Computed values

monoclinic SnSrSe2 (Cm, #8) | GLLB-SC | conduction-band effective mass 0.22 m0
monoclinic Ag8AuCu3 (C2/m, #12) | SOGGA | theoretical energy gap 0.00 eV
orthorhombic Pt3Rb2Te4 (Fmmm, #69) | SCAN (remark: doubtful: it includes the strain energy of another functional's geometry) | enthalpy of formation -0.73 eV/atom
orthorhombic BiLi2Rb4Sb (Amm2, #38), -3% [001] uniaxial strain | HSE06 hybrid DFT (remark: without LO-TO splitting) | top zone-centre optical mode 438 cm^-1
Y3ScS4 (Pm-3m) | PET-OMAD-S (machine-learned potential) | enthalpy of formation -2.10 eV/atom
tetragonal SrTiO3 (I4/mcm), +2.4% shear strain between [110] and [001] | DFT (PBEsol) | lowest zone-centre optic mode frequency (negative when imaginary) -80.66 cm^-1
orthorhombic TlLiNa2I4 (Cmmm, #65), under biaxial strain of -1% in the (010) plane | r2SCAN meta-GGA | atomic volume 34.1 Å³/atom
tetragonal NiSc2Mg2 (I4/mmm, #139), under biaxial strain of -2% in the (001) plane | DFT (PBEsol) | density of states N(E) averaged over approximately E_F ± 0.2 eV 0.610 states/eV per atom | avg. in-plane stress (+ = tension) -1.236 GPa
LaY2NC2 (P-3m1), +2% biaxial strain in the (0001) plane, other dimensions held | DFT (PBEsol) | density of states N(E) averaged over approximately E_F ± 0.2 eV 1.084 states/eV per atom | E_strained − E_unstrained 11.32 meV/atom | avg. in-plane stress (+ = tension) 5.309 GPa
monoclinic CdPbBr2I2 (C2/m, #12) | MACE-MPA-0+D3(BJ) (machine-learned potential) | atomic volume 35.4 Å³/atom
trigonal InGaAsBi (P3m1, #156) | AM05 | enthalpy of formation -0.09 eV/atom
SrGa2P2 (R-3m) | PET-OMat-S (machine-learned potential) | atomic volume 22.9 Å³/atom